First-principles data

Within r2SCAN-D4//ωB97X-D3(BJ), the gas-phase dissociative ionization e⁻ + In(SiMe3)Cl2 → InCl2 + SiMe3⁺ + 2 e⁻ (remark: not checked against measurements) is found to have a thermochemical threshold energy at 0 K of 8.93 eV.
the gas-phase dissociative electron attachment e⁻ + BCl3(OH2) → BCl2(OH2) + Cl⁻ was studied in PBE0-D3(BJ)//ωB97X-D3(BJ) (remark: not checked against measurements), where its thermochemical threshold energy at 0 K equals 1.34 eV.
dissociative ionization of gaseous AlH3(C2H4) to AlH3⁺ + C2H4 + 2e⁻ by electron impact was studied in B2GP-PLYP-D3(BJ)//ωB97X-D3(BJ) (remark: not checked against measurements), where its thermochemical threshold energy at 0 K equals 10.72 eV.
Within CCSD(T)//ωB97X-D3(BJ), the gas-phase ion-pair formation e⁻ + B(OEt)2 → B(OEt)⁻ (as loosely held pieces) + OEt⁺ (rearranged) + e⁻ (remark: not checked against measurements) is found to have a thermochemical threshold energy at 0 K of 9.02 eV.
the gas-phase dissociative ionization e⁻ + Hdmap → CH2NMe2⁺ + CH3CHOH + 2 e⁻ (parent molecule: 1-dimethylamino-2-propanol) was studied in CCSD(T)//ωB97X-D3(BJ), where its thermochemical threshold energy at 0 K equals 8.90 eV.
the gas-phase dissociative ionization e⁻ + Si(nBu)Cl3 → SiCl3 + nBu⁺ (rearranged) + 2 e⁻ was studied in ωB97M-V//ωB97X-D3(BJ) (remark: not checked against measurements), where its thermochemical threshold energy at 0 K equals 10.92 eV.
the electron-attachment-induced fragmentation of vapor-phase BF2(OH) into BF(OH)⁻ and neutral F was studied in CCSD(T)//ωB97X-D3(BJ) (remark: not checked against measurements), where its thermochemical threshold energy at 0 K equals 6.45 eV.
the gas-phase ion-pair formation e⁻ + GaCl(OMe) → GaCl⁻ + OCH3⁺ (rearranged) + e⁻ was studied in CCSD(T)//ωB97X-D3(BJ) (remark: not checked against measurements), where its thermochemical threshold energy at 0 K equals 8.46 eV.